| Crystal | Symmetry | Case | Functional | ω at 50% κph accumulation (100 nm grains) [cm⁻¹] | ω at 90% κph accumulation (100 nm grains) [cm⁻¹] |
|---|---|---|---|---|---|
| Na4IrO4 | I4/m | at 300 K | r²SCAN | 74 | 208 |